Simulation summary

At the r2SCAN+rVV10 level, a surface Co atom (bonded to 9 Co, and to N of the adsorbate; 0.1 Å above the adsorbate-free surface's top heavy atom; one of 3 alike) beside the adsorbed product of the step NMe2* → NMe* + CH3* (earlier: NMe2 is adsorbed alone) on bare Co(0001) (coverage 1.19 per nm²) (remark: the product may have lower forms) shows a smallest bonded Co–Co distance of 2.42 angstrom, a largest bond length d(Co–Co) of 2.50 angstrom and a r(Co_surf–N_ads) of 1.89 angstrom.

According to hybrid DFT (HSE06), an N vacancy with added O near the SiO2–Si3N4 interface (0.7 Å into the a-Si3N4 from interface 1) (remark: one site in one model; the defect moves or rebonds away from this site; not checked against measurements) has a reaction energy of passivation with O2 as the atomic reservoir, EF at midgap of amorphous Si3N4 (negative if exothermic) of -5.07 eV and a passivation energy, H2O in and H2 out, exothermic < 0, Fermi level at amorphous Si3N4 mid-gap of -2.45 eV.

At the DFT-PBEsol level, polar orthorhombic (Pca21) ZrO2 with Be on 3.12% of the cation sites and compensating vacancies on 1.56% of the O sites ((001) film at +2% biaxial strain, one quasi-random Zr31BeO63 cell, uniform polarization reversal with the polar and spacer layers swapping roles) (remark: not checked against measurements) shows a ferroelectric switching energy barrier of 15.9 meV per formula unit, a ΔE between final and initial polarization states, E_final − E_initial, with dopants kept on their original sites of 3.3 meV per formula unit and a Psp (half the switching charge along c) of 39.3 μC cm⁻².

According to BEEF-vdW + harmonic transition-state theory on rescaled rev-vdW-DF2 geometries and vibrations, outward diffusion of N at the Al-terminated Al3Ti(110) surface (the most weakly bound atom of an adsorbed layer of 5.7 N atoms/nm² (4 per cell), with the others left on the surface, from its most stable site 2.15 to 5 Å deep to that up to 2.15 Å deep) (remark: not checked against measurements; a lower route may have been missed) has a log10 of the rate coefficient in 1/s at 200 °C of 4.4, a log10 of the rate coefficient in 1/s at 300 °C of 5.9 and a log10 of the rate coefficient in 1/s at 400 °C of 6.9.

According to RPBE//r2SCAN+rVV10, the reaction Hf* + 4 F* + 4 CH3OH(g) → Hf vacancy + Hf(OCH3)4(g) + 4 HF(g) at a top Hf atom (originally bonded to 6 F) on (-111) HfF4 (A = 1.78 nm² per surface cell) (remark: r2SCAN+rVV10 missed its lab check on which materials etch) has an overall reaction energy per removed atom of 3.26 eV.

At the RPBE//rev-vdW-DF2 level, the reaction Ru(chd)(CO)3* + O* → Ru(CO)3* + cyclo[CH(O)CH2CH2CHCHCH]* on Ru(10-15) precovered with 5.9 O per nm² (1.69 nm² cell, chd: 1,3-cyclohexadiene) (remark: a ligand is bound by another atom than usual; the layer rearranges into a higher form than its reference, and a lower one may exist; an adsorbed state may be short-lived; the barrier may be far too high, as the path may not begin at the reactant's lowest pose; the search may have missed a lower arrangement of the layer; only an estimate, as no saddle converged) shows an ETS − EIS, with the reactants adsorbed separately as the initial state of 1.91 eV.

At the DFT-PBEsol level, single-layer AlGaSSe2 with the α-In2Se3 structure, layer sequence Se–Al–S–Ga–Se from the bottom (AbBaC-stacked polar form on the polar form's lattice, the polar form being the one with its fourfold metal below) (remark: not checked against measurements) shows a relative energy with respect to the polar structure of 3.70 meV per 5-atom cell.

According to HSE06 ΔSCF on r2SCAN geometries, an Al dopant on an Y site paired with a Zr dopant on an Y site in bixbyite yttrium oxide (charge +1, on the Y site with 6 O at 2.28 Å and the Y site with 6 O at 2.25 to 2.33 Å, atom: O with 1 Zr at 2.05 Å and 2 Y at 2.22 to 2.26 Å, 2.1 Å from the defect) (remark: such values missed their lab check) has an EB(O 1s) − EB(O 1s, perfect crystal) of 0.06 eV.